Computed values

CaP₂S₆ [C2/c, no. 15]
functional: DFT (r2SCAN)
heat of formation: -0.7 eV/atom